Simulation summary

When a (100)-cut slab of GaSb (approximately 14 Å thick) is calculated with vdW-DF3-opt1, the density of states within about 0.2 eV of the Fermi level is 0.441 states/eV per atom.

When a substitutional Se impurity at the O site in IrO6Sr4 (#167) (1 of 24 replaced) is calculated with optPBE-vdW (remark: doubtful: it includes the strain energy of another functional's geometry), the substitution energy is 3.53 eV.